Calculations on a neutral Se vacancy defect in W3MoSe8 [No. 187] with r²SCAN+rVV10 yield a ΔM_tot per vacancy of 0.00 μ_B.

Calculations on a neutral Te vacancy defect in DyAgTe2 [No. 113] with r²SCAN+rVV10 (remark: 4f moments left out) yield a ΔM_tot per vacancy of 0.00 μ_B.

Calculations on a neutral Al vacancy in Cu2GaAlTe4 [I-4] with r²SCAN+rVV10 yield a ΔM_tot per vacancy of 0.00 μ_B.

Calculations on a neutral C vacancy defect in LuNbC2 [No. 166] with DFT-r2SCAN yield a ΔM_tot per vacancy of 0.00 μ_B.

With DFT-r2SCAN, we obtain for a neutral Ni vacancy defect in La2Ni2Ag [No. 65] a ΔM_tot per vacancy of 0.00 μ_B.

With r²SCAN+rVV10, we obtain for a neutral Ge vacancy defect in LiGe3SbTe5 [No. 160] a ΔM_tot per vacancy of 0.00 μ_B.

With DFT-r2SCAN, we obtain for a neutral S vacancy in Cu4TeS3 [P3m1] a ΔM_tot per vacancy of 0.00 μ_B.

Calculations on a neutral S vacancy in ZnAl2S4 [I-4] with DFT-r2SCAN yield a ΔM_tot per vacancy of 0.00 μ_B.

Calculations on a neutral Te vacancy defect in Pb3SnTe4 [No. 123] with r²SCAN+rVV10 yield a ΔM_tot per vacancy of 0.00 μ_B.

Calculations on a neutral Se vacancy defect in Cd3ZnSe4 [No. 215] with DFT-r2SCAN yield a ΔM_tot per vacancy of 0.00 μ_B.

Calculations on a neutral Ag vacancy defect in AgGaSeS [No. 9] with r²SCAN+rVV10 yield a ΔM_tot per vacancy of 0.00 μ_B.

With DFT-r2SCAN, we obtain for a neutral N vacancy in Ca2TaN3 [C2/c] a ΔM_tot per vacancy of 1 μ_B.

Calculations on a neutral Ni vacancy defect in FeCo4Ni7 [No. 2] with DFT-r2SCAN yield a ΔM_tot per vacancy of -0.45 μ_B.

With DFT-r2SCAN, we obtain for a neutral Nb vacancy defect in Nb2MoO8 [No. 1] a ΔM_tot per vacancy of 1 μ_B.

Calculations on a neutral Se vacancy in RuTeSe [P213] with DFT-r2SCAN yield a ΔM_tot per vacancy of 0.00 μ_B.

Calculations on a neutral O vacancy defect in orthorhombic perovskite ScVO3 with DFT-r2SCAN yield a ΔM_tot per vacancy of 0.00 μ_B.